According to r²SCAN, a (101̄1) slab of Fe₃CoSi₄ (space group R3) (terminated by FeSi over Si) has a work function of 4.42 eV.
At the r²SCAN with HSE06 band edges level, Zr incorporated on the Lu sublattice in fergusonite lutetium tantalate (space group C2/c) shows a transition level above valence band (+1/0) of 4.72 eV and a transition level below conduction band (+1/0) of 1.00 eV.